In-Si-O in the amorphous phase, cation composition In:Si = 5:1; r2SCAN (remark: a learned potential made the glass; not checked against measurements); share of linked metal-oxygen polyhedra that share a corner: 72 %; share of linked metal-oxygen polyhedra that share an edge: 27 %; share of linked metal-oxygen polyhedra that share a face: 1 %
amorphous InGaZnO4 of low density (5.24 g/cm³); r2SCAN (remark: a learned potential made the glass); share of linked metal-oxygen polyhedra that share a corner: 82 %; share of linked metal-oxygen polyhedra that share an edge: 18 %; share of linked metal-oxygen polyhedra that share a face: 0 %